DFT results

r²SCAN predicts that Al3Ga2SeI9 (No. 143) has a volume of 52 Å³ per atom.
HSE06 predicts that Mg6Ge2C3 (No. 12) has a volume of 18 Å³ per atom.